Computed values

Mg4NaAs3(001) surface [P4/mmm, #123] by r2SCAN meta-GGA => IP 4.08 eV
CrBa2O5(001) surface [C2/m, #12], without spin polarization by r2SCAN meta-GGA => IP 5.44 eV